Calculated properties

Calculations on the (010) surface plane of sinoite (Si2N2O) (slab thickness = 5.5 Å) with DFT-PBE yield a surface energy of 1.99 J/m².
Calculations on monoclinic Ti4CN3 in No. 12 with rev-vdW-DF2 (remark: doubtful: it includes the strain energy of another functional's geometry) yield a formation energy of -1.71 eV per atom.